Calculations on the (001) surface of TiCu4 (space group Pnma) (6.4 Å film) with r2SCAN+rVV10 yield a work function of 4.85 eV.